DFT results

crystal	space group	system	theory	result	lab value
PoO2	Fm-3m	+2% biaxial strain in the (001) plane	HSE	D_calc 9.740 g/cc; average nearest-neighbor distance 2.372 Å; shortest center-to-vertex distance in the Po coordination polyhedron 2.372 Å; distance from polonium to the furthest atom in its first coordination sphere 2.372 Å; strain along the (001) plane normal -1.051 %	unstrained PoO2 (Fm-3m): density = 8.96 g/cm³
AuPdAgIn	Pmmm	-	r²SCAN	D_calc 12.53 g/cc; average nearest-neighbor distance 2.853 Å; unit cell dimension a 3.908 Å; b 4.157 Å; c 4.291 Å; ⟨dNN⟩ (Au site, 12-fold coordination) 2.914 Å	-
AgSbO₂	Pnma	-	GGA-PBEsol	D_calc 6.586 g/cc; average nearest-neighbor distance 2.058 Å; unit cell dimension a 6.385 Å; b 3.313 Å; c 12.47 Å; mean first-shell distance ⟨R⟩ for the O site 2.158 Å	-
TlAl₃P₄	P3m1	-	r²SCAN	D_calc 3.845 g/cc; average nearest-neighbor distance 2.396 Å; unit cell dimension a 3.953 Å; c 13.06 Å; ⟨dNN⟩ (Tl site, 4-fold coordination) 2.542 Å	-
SrBiBO₄	C2/m	-	r²SCAN	D_calc 6.194 g/cc; average nearest-neighbor distance 1.734 Å; b 5.114 Å; c 6.363 Å; interaxial angle β in the conventional cell 107.3 °; ⟨dNN⟩ (Sr site, 9-fold coordination) 2.728 Å	-
Ga₇P₂N₂Sb₃	R3m	-	r²SCAN	D_calc 5.319 g/cc; average nearest-neighbor distance 2.275 Å; unit cell dimension a 3.893 Å; c 67.30 Å; ⟨dNN⟩ (N site, 4-fold coordination) 2.201 Å	-
EuAgTeF	P4/nmm	-	GGA-PBEsol	D_calc 7.990 g/cc; average nearest-neighbor distance 2.683 Å; unit cell dimension a 4.224 Å; c 9.468 Å; ⟨dNN⟩ (Te site, 4-fold coordination) 2.859 Å	-
NbW	Pm-3m	-	r²SCAN	D_calc 13.65 g/cc; average nearest-neighbor distance 2.796 Å; unit cell dimension a 3.229 Å; smallest separation between any tungsten atom and another atom 2.796 Å	-
Ru2AlGa	P4/mmm	-	r²SCAN	D_calc 9.289 g/cc; average nearest-neighbor distance 2.589 Å; unit cell dimension a 4.220 Å; c 3.000 Å; ⟨dNN⟩ (Ru site, 8-fold coordination) 2.589 Å	-
ScAsO4	Pbcn	-	r²SCAN	D_calc 4.750 g/cc; average nearest-neighbor distance 1.778 Å; unit cell dimension a 4.710 Å; b 11.08 Å; c 4.928 Å; average distance d_avg from Sc to the 8 nearest atoms 2.266 Å	-
IrPO₄	I4₁md	-	r²SCAN	D_calc 8.405 g/cc; average nearest-neighbor distance 1.707 Å; unit cell dimension a 6.275 Å; c 5.764 Å; average distance d_avg from P to the 6 nearest atoms 1.780 Å	-
Cd4SbAsBr2	I-4	-	HSE	D_calc 4.968 g/cc; average nearest-neighbor distance 2.690 Å; unit cell dimension a 6.355 Å; c 13.34 Å; ⟨dNN⟩ (Br site, 4-fold coordination) 2.968 Å	-
Zn₄S₃O	P6₃mc	-	r²SCAN	D_calc 4.469 g/cc; average nearest-neighbor distance 2.119 Å; unit cell dimension a 7.320 Å; c 5.985 Å; average distance d_avg from O to the 4 nearest atoms 2.011 Å; average distance d_avg from S to the 4 nearest atoms 2.328 Å	-
RbKCsRhH6	P3m1	-	r²SCAN	D_calc 2.655 g/cc; average nearest-neighbor distance 2.016 Å; unit cell dimension a 5.998 Å; c 7.356 Å; ⟨dNN⟩ (Cs site, 6-fold coordination) 3.008 Å	-
Hf₂TiIr₉	P-3m1	-	r²SCAN	D_calc 19.69 g/cc; average nearest-neighbor distance 2.742 Å; unit cell dimension a 5.538 Å; c 6.779 Å; average distance d_avg from Ti to the 12 nearest atoms 2.750 Å; average distance d_avg from Hf to the 12 nearest atoms 2.778 Å	-
HfTaAl₂	Cmmm	-	r²SCAN	D_calc 9.829 g/cc; average nearest-neighbor distance 2.901 Å; unit cell dimension a 5.802 Å; b 8.299 Å; c 2.901 Å; ⟨dNN⟩ (Hf site, 12-fold coordination) 2.912 Å	-
Hg3S2Se	Imm2	-	r²SCAN	D_calc 7.590 g/cc; average nearest-neighbor distance 2.583 Å; unit cell dimension a 4.249 Å; b 12.76 Å; c 6.011 Å; ⟨dNN⟩ (Hg site, 4-fold coordination) 2.604 Å	-
EuMg₂Ag	Cmcm	-	GGA-PBEsol	D_calc 5.232 g/cc; average nearest-neighbor distance 2.915 Å; unit cell dimension a 4.411 Å; b 10.69 Å; c 8.301 Å; average distance d_avg from Ag to the 9 nearest atoms 2.954 Å	-
WSbO4	Pnc2	-	r²SCAN	D_calc 6.725 g/cc; c 5.493 Å	-
SrPb4Se2S3	Immm	-	r²SCAN	D_calc 6.926 g/cc; average nearest-neighbor distance 3.012 Å; unit cell dimension a 4.301 Å; b 6.070 Å; c 21.50 Å; average distance d_avg from Se to the 6 nearest atoms 3.067 Å	-
LiAgAlGaS₄	I-4	-	r²SCAN	D_calc 3.445 g/cc; average nearest-neighbor distance 2.327 Å; unit cell dimension a 5.262 Å; c 11.83 Å; average distance d_avg from Al to the 4 nearest atoms 2.273 Å; average distance d_avg from Ga to the 4 nearest atoms 2.299 Å	-
RbGaGeCl6	P312	-	GGA-PBEsol	D_calc 2.723 g/cc; average nearest-neighbor distance 2.504 Å; unit cell dimension a 6.582 Å; c 7.160 Å; average distance d_avg from Cl to the 2 nearest atoms 2.512 Å	-
CaZnAgGa	F-43m	-	r²SCAN	D_calc 6.096 g/cc; average nearest-neighbor distance 2.925 Å; unit cell dimension a 6.756 Å; ⟨dNN⟩ (Zn site, 8-fold coordination) 2.925 Å	-
KTlLi3I5	Cm	-	HSE	D_calc 4.240 g/cc; average nearest-neighbor distance 2.941 Å; unit cell dimension a 15.62 Å; b 4.573 Å; c 11.11 Å; interaxial angle β in the conventional cell 117.4 °	-
Zr₂SnN	P6₃/mmc	-	r²SCAN	D_calc 7.563 g/cc; average nearest-neighbor distance 2.480 Å; unit cell dimension a 3.305 Å; c 14.63 Å; ⟨dNN⟩ (Zr site, 3-fold coordination) 2.283 Å	-
Ba₂InAlO₅	Imma	-	GGA-PBEsol	D_calc 6.068 g/cc; average nearest-neighbor distance 2.074 Å; unit cell dimension a 5.840 Å; b 15.23 Å; c 6.109 Å; average distance d_avg from Al to the 4 nearest atoms 1.777 Å	-
Ba₄SbCl₅	Immm	-	r²SCAN	D_calc 3.678 g/cc; average nearest-neighbor distance 3.181 Å; unit cell dimension a 4.929 Å; b 8.791 Å; c 17.68 Å; ⟨dNN⟩ (Sb site, 6-fold coordination) 3.393 Å	-
Ca₂Au₂CoNiP₄	C222	-	r²SCAN	D_calc 7.202 g/cc; average nearest-neighbor distance 2.491 Å; unit cell dimension a 5.759 Å; b 9.848 Å; c 5.818 Å; ⟨dNN⟩ (Au site, 4-fold coordination) 2.449 Å	-
L12 NbZn₃	-	-	r²SCAN	D_calc 8.082 g/cc; average nearest-neighbor distance 2.759 Å; unit cell dimension a 3.902 Å; ⟨dNN⟩ (Zn site, 12-fold coordination) 2.759 Å	a = 3.932 Å (Cu3Au type)
Ti₃Ru₄Cu	Pmmm	-	r²SCAN	D_calc 9.122 g/cc; average nearest-neighbor distance 2.590 Å; unit cell dimension a 3.097 Å; b 4.239 Å; c 8.476 Å; ⟨dNN⟩ (Cu site, 8-fold coordination) 2.623 Å	-
YTiIrZn	F-43m	-	r²SCAN	D_calc 9.089 g/cc; average nearest-neighbor distance 2.860 Å; unit cell dimension a 6.605 Å; ⟨dNN⟩ (Ti site, 8-fold coordination) 2.860 Å	-
TiMnRhGe	F-43m	-1.6% biaxial strain in the (001) plane	HSE	D_calc 9.052 g/cc; average nearest-neighbor distance 2.551 Å; shortest center-to-vertex distance in the Ge coordination polyhedron 2.551 Å; distance from germanium to the furthest atom in its first coordination sphere 2.551 Å; strain along the (001) plane normal 1.243 %	-